compound & space group & functional & calculated smallest direct gap [eV] \\
\hline
ordered SrCaMg0.5Cd0.5P2 & Cm, monoclinic & GW (G0W0@HSE06) & 2.345 \\
NaSrHfNbO6 & F-43m, cubic & HSE06@PBE & 4.416 \\